Calculated properties

[r2SCAN] MgPbF6 (Fm-3m): density = 4.35 g/cc, energy above the convex hull of competing phases = 24 meV atom⁻¹, atomization energy per atom = 3.96 eV per atom
[r2SCAN+rVV10] U2SbN2 (I4/mmm): density = 11.21 g/cc, energy above the convex hull of competing phases = -178 meV atom⁻¹, atomization energy per atom = 6.38 eV per atom, density of states at the Fermi energy = 0.47 per eV per atom; vs experimental value: density = 11.116 g/cm³ ((Na0.25Bi0.75)2O2Cl type, X-ray density)
[PBE] HfCrScO5 (Cc): density = 6.45 g/cc, atomization energy per atom = 6.73 eV per atom
[PBE] Os3P (P63/mmc): density = 17.87 g/cc, energy above the convex hull of competing phases = 763 meV atom⁻¹, atomization energy per atom = 6.62 eV per atom, density of states at the Fermi energy = 0.75 per eV per atom
[LDA] Z-phase NbCrN: density = 8.23 g/cc, density of states at the Fermi energy = 0.38 per eV per atom
[r2SCAN+rVV10] Ti2O2N (P-3m1): density = 4.50 g/cc, atomization energy per atom = 6.76 eV per atom, density of states at the Fermi energy = 0.453 per eV per atom
[r2SCAN] Co3LiB2 (P6/mmm): density = 5.70 g/cc, energy above the convex hull of competing phases = 113 meV atom⁻¹, atomization energy per atom = 4.77 eV per atom, density of states at the Fermi energy = 0.48 per eV per atom
[r2SCAN+U] Rb2FeO3 (Cmcm): density = 3.79 g/cc, energy above the convex hull of competing phases = 40 meV atom⁻¹
[r2SCAN] Sn2Pt2Ce (P4/nmm): density = 11.33 g/cc, energy above the convex hull of competing phases = 14 meV atom⁻¹, atomization energy per atom = 5.29 eV per atom, density of states at the Fermi energy = 0.58 per eV per atom
[r2SCAN] ordered Rb0.5Na0.5N3 (C2/m): density = 2.21 g/cc, energy above the convex hull of competing phases = 29 meV atom⁻¹, atomization energy per atom = 3.95 eV per atom
[r2SCAN] indium orthovanadate (InVO4) (I-4): density = 2.79 g/cc, energy above the convex hull of competing phases = 168 meV atom⁻¹, atomization energy per atom = 5.19 eV per atom; vs experimental value: InVO4 (phase not stated): density = 4.61 g/cm³ (crystalline phase)
[r2SCAN] Pt8Mg3Li5 (Pm-3m): density = 12.64 g/cc, energy above the convex hull of competing phases = 71 meV atom⁻¹, atomization energy per atom = 4.33 eV per atom, density of states at the Fermi energy = 0.32 per eV per atom